First-principles data

Crystal	Space group	Method	L*	CIE 1976 a* coordinate	Yellowness (b*)	Colour coordinate C* (CIELAB)
cubic ZnAu6Ba2Si	Fm-3m, cubic	DFT (r2SCAN)	63	16	-17	24